Computed values

The Sr_{Hf}–Nb_{Hf} complex in baddeleyite-type HfO2 (charge -2, spin 1/2, about C1 symmetry, nucleus: Hf with 7 O at 2.04 to 2.25 Å, 3.55 Å from the atom with the most spin) was studied in r2SCAN on HSE06 geometries (remark: hardly checked against measurements for such a metal; the isotropic part lacks core polarization), where its isotropic ¹⁷⁷Hf hyperfine coupling a equals 5.83 MHz and its axial ¹⁷⁷Hf hyperfine coupling b (A∥ = a + 2b) equals 0.24 MHz.